Calculated properties

* SiCl-covered Si-terminated tetragonal WSi<sub>2</sub>(112), surface cell area 1.24 nm²: RPBE//rev-vdW-DF2 (remark: not checked against measurements) mean formation energy per adsorbate (0.8 per nm², against SiH4(g), HCl(g) and H2(g)) -0.64 eV, mean formation energy per adsorbate (3.2 per nm², against SiH4(g), HCl(g) and H2(g)) -0.82 eV, mean formation energy per adsorbate (8.0 per nm², against SiH4(g), HCl(g) and H2(g)) -0.60 eV
* AlV<sub>2</sub>C in P6<sub>3</sub>/mmc, #194, vacancy-mediated migration of Si, Al-site substitutional–vacancy pair, vacancy also on the Al site: r²SCAN (remark: not checked against measurements) solute-vacancy binding energy (positive if they attract) 0.23 eV
* the aqueous cleavage of the Si-O bond of SiF3-OSi(OH)3 (a cluster model of SiO2) by F⁻, 3 further explicit waters, etchant at 1 mol/L, associative path: ωB97M-V/C-PCM//B3LYP-D4 (remark: this method missed its lab check; no saddle was found, so a constrained structure stands in for it; in ωB97M-V/SMD it lies below a neighboring minimum, so is no barrier from that side) Gibbs energy of the first transition state relative to the separated reactants (Si-F forms, 25 °C) 6.2 kJ/mol
* aqueous cleavage of the Si-O bond of Si(C3H7)(OH)2-OSiH3 (a cluster model of a low-k film or a silane's monolayer) by F⁻, 3 additional explicit water molecules, 1 M etchant, associative mechanism: ωB97M-V/SMD//B3LYP-D4 (remark: this method missed its lab check; the change with temperature is unreliable) Gibbs energy barrier at 80 °C (largest rise from the reactants or any minimum reached first) 78.3 kJ/mol, log10 of the Eyring rate per bond in s⁻¹ (80 °C, 1 mol/L of etchant) 1.3
* adsorbate-free CoSi<sub>2</sub>(111) cut to expose an intact Si-Co-Si sandwich layer, Si atom (in SiH3; bonded to 3 H, and to Co and Si of the surface) of reacted SiH3Cl (split into SiH3 (on Co and Si) and Cl (on Co and Si)), areal coverage of 0.91 per square nanometer: RPBE ΔSCF on r²SCAN+rVV10 geometries (remark: not checked against measurements; other products may be lower) core-level Si 2p3/2 binding-energy shift (relative to Si bonded to 3 H and Cl in gaseous SiH3Cl, after adding the adsorbate-free surface's work function) -2.94 eV
* restructured a-Al<sub>2</sub>O<sub>3</sub> with OH groups after adsorption of 0.9 HF molecules per nm², reaction HF(g) → HF(surface, split or whole), 1.11 nm² surface cell: rev-vdW-DF2//r²SCAN+rVV10 (remark: not checked against measurements; a rebuilt layer, which a real surface needn't reach; one patch of a glass that a learned potential made) mean reaction energy (from zero up to this coverage) -1.75 eV
* Mo(PF<sub>3</sub>)<sub>4</sub>* on tetragonal MoSi<sub>2</sub>(110) (Mo/Si termination): rev-vdW-DF2 net Bader charge on the adsorbate -0.64 e, work function change on adsorption (one adsorbate per 1.61 nm²) 0.61 eV, highest harmonic wavenumber of the adsorbate 850 cm-1
* gaseous SnCl3(NHMe), name: trichloro(methylamido)tin: ωB97M-V//ωB97X-D3(BJ) (remark: the ion is at best metastable) change in the cation's energy on relaxing from the neutral's geometry -0.82 eV
* amorphous In-Ga-Zn-O (In:Ga:Zn = 3:1:2), In atom (bonded to 4 O and 1 H; to 5 O without the defect; 1.90 Å from the defect) at an O vacancy holding one H (charge +1; as H on metal; the missing O was bonded to 2 In and 2 Zn; nearest metals Zn at 1.8 Å, In at 2.1 Å, In at 2.5 Å, Zn at 2.6 Å and In at 3.1 Å): LAK on r²SCAN geometries (remark: such values missed their lab check, which had only other elements; a learned potential made the glass) quadrupole coupling C_Q of ¹¹⁵In -102 MHz
* monoclinic HfO<sub>2</sub> in P2<sub>1</sub>/c, #14, substitutional Zr on the Hf site complexed with substitutional C on the O site (Zr<sub>Hf</sub>–C<sub>O</sub>), charge +4, at a 3-fold site of O, C1 symmetry, atom: the defect's C, with 2 O, 1 Zr and 1 Hf as neighbours: r²SCAN on-site force constant (stiffest axis, with all other atoms held) 50.9 eV/Å², on-site force constant (middle axis, with all other atoms held) 43.4 eV/Å², on-site force constant (softest axis, with all other atoms held) 11.3 eV/Å²
* amorphous In-Ga-Zn oxide (In:Ga:Zn = 1:4:1), O atom (bonded to 2 In and 1 Ga at 1.89 to 2.16 Å), defect-free, quenched sample 2: r²SCAN (remark: such values missed their lab check; a learned potential made the glass) quadrupole coupling C_Q of ¹⁷O 5.26 MHz, field-gradient asymmetry η 0.74
* ZnGaInO<sub>4</sub> in P2/m, #10, vacant Ga site complexed with substitutional Al on the Ga site (Va<sub>Ga</sub>–Al<sub>Ga</sub>), row-ordered Ga/Zn, charge state -3: r²SCAN Bader charge of O (one atom 1.1 Å from the defect's centre) -1.44 e, Bader charge of O (mean over 2 atoms 2.5 Å from the defect's centre) -1.43 e, Bader charge of Zn (one atom 2.5 Å from the defect's centre) 1.34 e, Bader charge of O (mean over 2 atoms 2.7 Å from the defect's centre) -1.25 e, Bader charge of O (one atom 2.8 Å from the defect's centre) -1.37 e, Bader charge of Zn (one atom 2.8 Å from the defect's centre) 1.32 e